P4mm PbZr0.5Ti0.5O3(001) ferroelectric capacitor with NiO2-terminated LaNiO3(001) top and bottom electrodes in short circuit, 17 cation planes thick, ending in PbO, ordered alloy, cubic perovskite LaNiO3 strained to fit the film, abrupt single-domain model by r2SCAN+rVV10 (remark: not checked against measurements) -> mean out-of-plane polar cation-anion offset in the bulk 0.42 Å